gaseous SBr | PBE0-D3(BJ) | d(S-Br), centre to ligand 2.119 Å | IAO charge on the central S -0.05 e | Bader charge of the central S atom 0.03 e